Calculated properties

| crystal | system | method | remark | result |
|---|---|---|---|---|
| gaseous BMe3 | name: trimethylborane | binary-encounter-Bethe (BEB) theory on Hartree-Fock orbitals with an ωB97M-V threshold | not checked against measurements | total electron impact ionisation cross-section at 12 eV 0.256 Å²; total electron impact ionisation cross-section at 15 eV 1.07 Å²; total electron impact ionisation cross-section at 20 eV 3.72 Å²; total electron impact ionisation cross-section at 30 eV 7.46 Å²; total electron impact ionisation cross-section at 50 eV 10.5 Å²; total electron impact ionisation cross-section at 70 eV 11.1 Å² |
| extra La atom in amorphous SiOₓ with x = 1.5 | +3 charge state, Fermi level at the middle of the gap, averaged over supercells using the most stable site in each | r²SCAN+rVV10 on r²SCAN geometries | not checked against measurements; the glass is a bond-switching model; the glass settled further in some cells | formation energy in the La-rich limit (bulk La reference) 1.76 eV; solution energy (atomic La reference) -2.46 eV |